Calculated properties

We ran DFT (PBEsol) on trigonal Zn₂In₃ (P-3m1) and found that its formation energy is 0.1 eV per atom.
We ran GAM on orthorhombic Ti₂N₂O (Cmc2₁) and found that its volume is 17 Å³ per atom.